First-principles data

tetragonal MgC2 (magnesium acetylide) [P4_2/mnm, #136], (110) biaxial strain, ε = +0.75%; rSCAN (remark: doubtful); harmonic mean of the directional hole effective masses: 1.433 mₑ
orthorhombic Al5PAs3Sb [Imm2, #44]; rev-vdW-DF2 (remark: doubtful); harmonic mean of the directional hole effective masses: 0.391 mₑ